Simulation summary

We ran r2SCAN+rVV10 on the band of the torsion of OH bonded to Si (one mode per cell) at the reacting site before the step O-HfI3* + H → O-HfI2* + HI (earlier: HfI4 binds at O-H and loses I as HI) on hydroxylated α-cristobalite SiO$_{2}$(101) (single silanols, 4.9 OH/nm²) (1.6 nm² supercell) (remark: not checked against measurements) and found that its IR band intensity per simulation cell (electric field along the surface normal) is 0.1 km/mol.